Computed values

Hf3Al in Pm-3n / DFT-PBEsol / mean atomic volume 19.9 Å³/atom
ordered PbS0.5Se0.25Te0.25 in R3m, ordering with R3m symmetry, 10% of pairs unlike / MS-PBEl (remark: doubtful: it includes the strain energy of another functional's geometry) / formation energy per atom -0.43 eV/atom
RbPbBi in P63mc, +2% biaxial strain parallel to (11-20) / N12 / total energy per atom referenced to zero strain 2.760 meV atom⁻¹ / average of the two in-plane principal stresses (tension taken as positive) 0.526 GPa
MgAl2O4 in R3m / HSEsol (remark: doubtful) / harmonic mean of the directional hole effective masses 2.064 mₑ
VCo6Ge6 in P6/mmm / DFT-r2SCAN / theoretical density 8.393 g cm⁻³ / average nearest-neighbour interatomic distance 2.434 Å / a-axis lattice constant 4.990 Å / c 7.709 Å / mean distance between the vanadium site and the 20 closest atoms 3.010 Å
Mg2Au2Ga in Immm, +2% biaxial strain in the (010) plane / DFT-r2SCAN / a-axis lattice constant 4.344 Å / lattice parameter b 5.493 Å / c 8.029 Å / theoretical density 8.881 g cm⁻³ / average nearest-neighbour interatomic distance 2.701 Å / smallest first-neighbour distance of magnesium 2.865 Å
GdZrSb in I4/mmm / LDA (VWN) / DOS within ~0.2 eV of E_F 1.080 states/eV per atom / spin polarization near the Fermi level -30.36 % / largest atomic spin magnetic moment 7.064 Bohr magnetons
PbZn4SSe4 in I-4m2 / DFT-PBEsol / mean atomic volume 24.3 Å³/atom
ordered Al0.625Ga0.375P0.5As0.5 in P1 / DFT-r2SCAN / mean atomic volume 17.4 Å³/atom
PdZrMoSe6 in P3m1 / r²SCAN+rVV10 / mean atomic volume 22.4 Å³/atom
alpha-PbO2-type germanium dioxide, -3% biaxial strain parallel to (010) / DFT-HSE06 / computed band gap 4.51 eV [experiment: unstrained GeO2 (rutile, P42/mnm): band gap = 4.68 eV]
MnReB8 in P2/m / DFT-HSE06 (remark: doubtful) / formation energy per atom -0.05 eV/atom
C20H12F2N4O4 in C2/c, +0.5% biaxial strain parallel to (100) / rVV10 / longest N–neighbour distance in the first coordination sphere 1.354 Å / strain along the (100) plane normal -0.363 %
Ti4NbW3Cu4 in P-1, 5 GPa / DFT-PBEsol / DOS within ~0.4 eV of E_F 0.647 states/eV per atom
WMoSi3C5 in R3m / DFT-r2SCAN / formation energy per atom 0.13 eV/atom
TiTa2Mo in P42/mmc / rMS-RPBEl (remark: doubtful: it includes the strain energy of another functional's geometry) / total energy with respect to the Fm-3m-ordered phase -8.953 meV atom⁻¹